Ga4Se3S (P3m1), -3.6% biaxial strain in the (0001) plane by LDA → theoretical band gap E_g 1.3 eV
AuAgSn2 (P3m1, trigonal) by SevenNet-l3i5 (machine-learned potential) → formation energy -0.1 eV atom⁻¹
Pb2F2ClBr (P4mm), +1.5% uniaxial strain along [100] by HSE → theoretical band gap E_g 4.1 eV
Fe3Rh3AsP2 (Pm, monoclinic), using the Fe3Co3AsP2 cell parameters by GGA-PBE → net spin moment 0.6 μB/atom
YIn2N3 (P-3m1, trigonal) by GGA-PBE → D_calc 7.338 g/cm^3, average nearest-neighbour interatomic distance 2.386 angstrom, length of lattice vector a 3.407 angstrom, cell parameter along the c axis 8.116 angstrom, average of the 6 shortest interatomic distances from the In site 2.385 angstrom
K2TaNbO6 (Fm-3m, cubic) by r²SCAN → formation energy -2.8 eV atom⁻¹
Sc2InN3 (C2/m, monoclinic), under biaxial strain of -1.6% in the (001) plane by LDA → length of lattice vector a 10.37 angstrom, unit-cell parameter b 3.134 angstrom, cell parameter along the c axis 9.105 angstrom, D_calc 6.123 g/cm^3, average nearest-neighbour interatomic distance 2.189 angstrom, shortest N–neighbor distance in the first coordination shell 2.171 angstrom
Ni2NBr (P-4m2, tetragonal), using the Ni2NCl cell parameters by GGA-PBEsol → average nearest-neighbour interatomic distance 1.942 angstrom, average of the 4 shortest interatomic distances from the Br site 2.359 angstrom